Simulation summary

Formula & System & Method & Gain in potential energy (at 6.78 fs) [eV] & Gain in potential energy (at 15.08 fs) [eV] & Gain in potential energy (at 25.89 fs) [eV] & Gain in potential energy (at 37.49 fs) [eV] & Gain in potential energy (at 54.84 fs) [eV] & Gain in potential energy (at 74.4 fs) [eV] \\
\hline
clean Si(100)-p(2×2) buckled-dimer surface after addition of 8.5 F atoms per nm² & recoil ejection of F from the surface, outermost F coordinated to 1 Si of the surface, one run after a 6.833 eV kick straight out along the normal, lateral cell area 1.18 nm², 0 K & r2SCAN molecular dynamics & 1.71 & 3.47 & 4.72 & 5.45 & 5.85 & 5.93 \\